Within PBEsol ΔSCF on r2SCAN+rVV10 geometries, an F atom (bonded to Mo; F-Mo 1.84 Å; one of 2 alike) of intact adsorbed MoF6 on bare anatase TiO2(101) (coverage 0.86 per nm²) (remark: not checked against measurements; at best metastable, as a reacted form is lower) is found to have a F 1s core-electron binding energy shift (ΔCEBE) relative to F bound to Mo in an isolated MoF6 molecule of -2.82 eV.